vacancy-ordered double perovskite Cs₂PtBr₆ by r2SCAN+rVV10 → ⟨V_Bader⟩(Cs) 35.7 Å³, ⟨V_Bader⟩(Pt) 16.1 Å³, ⟨V_Bader⟩(Br) 34.7 Å³
Mn₃FeNb₈O₂₄ (space group No. 3) by r2SCAN+U → ⟨V_Bader⟩(Mn) 9.7 Å³, ⟨V_Bader⟩(Fe) 9.5 Å³, ⟨V_Bader⟩(Nb) 9.3 Å³, ⟨V_Bader⟩(O) 12.9 Å³
Ti₅NiSb₃ (space group No. 193) by DFT (r2SCAN) → ⟨V_Bader⟩(Ti) 11.5 Å³, ⟨V_Bader⟩(Ni) 16.7 Å³, ⟨V_Bader⟩(Sb) 27.2 Å³
Au6InAl3 (space group P21/m) by DFT (r2SCAN) → ⟨V_Bader⟩(Au) 24.4 Å³, ⟨V_Bader⟩(In) 18.1 Å³, ⟨V_Bader⟩(Al) 6.8 Å³
Tl2PaF7 (space group C2/c) by DFT (r2SCAN) → ⟨V_Bader⟩(Tl) 28.3 Å³, ⟨V_Bader⟩(Pa) 13.8 Å³, ⟨V_Bader⟩(F) 13.7 Å³
Bi₂ZnO₅ (space group No. 61) by DFT (r2SCAN) → ⟨V_Bader⟩(Bi) 16.3 Å³, ⟨V_Bader⟩(Zn) 10.1 Å³, ⟨V_Bader⟩(O) 13.8 Å³
Ir₃ZnGa₂ (space group No. 123) by DFT (r2SCAN) → ⟨V_Bader⟩(Ir) 17.8 Å³, ⟨V_Bader⟩(Zn) 9.6 Å³, ⟨V_Bader⟩(Ga) 9.5 Å³
RhTiRuSe₄ (space group No. 8) by DFT (r2SCAN) → ⟨V_Bader⟩(Rh) 15.8 Å³, ⟨V_Bader⟩(Ti) 9.8 Å³, ⟨V_Bader⟩(Ru) 15.4 Å³, ⟨V_Bader⟩(Se) 22.1 Å³
Y₁₁Ir₅O₂₈ (space group No. 1) by DFT (r2SCAN) → ⟨V_Bader⟩(Y) 12.3 Å³, ⟨V_Bader⟩(Ir) 12.2 Å³, ⟨V_Bader⟩(O) 13.0 Å³
Ta₆InSb (space group No. 200) by DFT (r2SCAN) → ⟨V_Bader⟩(Ta) 17.7 Å³, ⟨V_Bader⟩(In) 19.4 Å³, ⟨V_Bader⟩(Sb) 22.5 Å³
GeP (space group No. 160) by r2SCAN+rVV10 → ⟨V_Bader⟩(Ge) 18.0 Å³, ⟨V_Bader⟩(P) 25.9 Å³
ordered Cd₀.₅Zn₀.₅Te₀.₅Se₀.₅ (space group No. 9) by r2SCAN+rVV10 → ⟨V_Bader⟩(Cd) 22.9 Å³, ⟨V_Bader⟩(Zn) 15.8 Å³, ⟨V_Bader⟩(Te) 40.6 Å³, ⟨V_Bader⟩(Se) 32.8 Å³
SrSe (space group No. 194) by r2SCAN+rVV10 → ⟨V_Bader⟩(Sr) 19.7 Å³, ⟨V_Bader⟩(Se) 41.9 Å³
Ca₈PtSn₂ (space group No. 12) by DFT (r2SCAN) → ⟨V_Bader⟩(Ca) 18.4 Å³, ⟨V_Bader⟩(Pt) 67.4 Å³, ⟨V_Bader⟩(Sn) 62.7 Å³
C₁₈H₂₀CuN₂O₁₀S₂ (space group No. 2) by r2SCAN+rVV10 → ⟨V_Bader⟩(N) 12.2 Å³, ⟨V_Bader⟩(H) 5.5 Å³, ⟨V_Bader⟩(Cu) 11.4 Å³, ⟨V_Bader⟩(C) 8.9 Å³, ⟨V_Bader⟩(O) 16.6 Å³, ⟨V_Bader⟩(S) 16.6 Å³
FeNi₂Ir (space group No. 59) by DFT (r2SCAN) → ⟨V_Bader⟩(Fe) 9.7 Å³, ⟨V_Bader⟩(Ni) 10.6 Å³, ⟨V_Bader⟩(Ir) 17.0 Å³
ZrMnPd₆ (space group No. 123) by DFT (r2SCAN) → ⟨V_Bader⟩(Zr) 12.3 Å³, ⟨V_Bader⟩(Mn) 11.3 Å³, ⟨V_Bader⟩(Pd) 16.7 Å³
Li₂MgPd₂In₂ (space group No. 166) by DFT (r2SCAN) → ⟨V_Bader⟩(Li) 3.8 Å³, ⟨V_Bader⟩(Mg) 6.1 Å³, ⟨V_Bader⟩(Pd) 26.4 Å³, ⟨V_Bader⟩(In) 26.3 Å³
Sc₂MgHfP₄ (space group No. 10) by DFT (r2SCAN) → ⟨V_Bader⟩(Sc) 10.5 Å³, ⟨V_Bader⟩(Mg) 5.7 Å³, ⟨V_Bader⟩(Hf) 13.2 Å³, ⟨V_Bader⟩(P) 27.4 Å³
alluaudite-type NaCu₄(AsO₄)₃ by r2SCAN+U → ⟨V_Bader⟩(Na) 8.8 Å³, ⟨V_Bader⟩(Cu) 10.5 Å³, ⟨V_Bader⟩(As) 7.6 Å³, ⟨V_Bader⟩(O) 14.0 Å³
Na₂Pd₃Si (space group No. 166) by DFT (r2SCAN) → ⟨V_Bader⟩(Na) 8.4 Å³, ⟨V_Bader⟩(Pd) 22.6 Å³, ⟨V_Bader⟩(Si) 16.0 Å³
C₁₂H₁₈Mn₃N₄O₁₈ (space group No. 2) by r2SCAN+U+rVV10 → ⟨V_Bader⟩(N) 14.0 Å³, ⟨V_Bader⟩(H) 2.2 Å³, ⟨V_Bader⟩(Mn) 10.4 Å³, ⟨V_Bader⟩(C) 6.6 Å³, ⟨V_Bader⟩(O) 16.3 Å³
CsC₄O₃SF₉ (space group No. 4) by r2SCAN+rVV10 → ⟨V_Bader⟩(Cs) 34.1 Å³, ⟨V_Bader⟩(C) 3.8 Å³, ⟨V_Bader⟩(O) 16.8 Å³, ⟨V_Bader⟩(S) 4.8 Å³, ⟨V_Bader⟩(F) 14.9 Å³
Y₃Pd₃Zn₈ (space group No. 71) by DFT (r2SCAN) → ⟨V_Bader⟩(Y) 15.8 Å³, ⟨V_Bader⟩(Pd) 20.5 Å³, ⟨V_Bader⟩(Zn) 17.1 Å³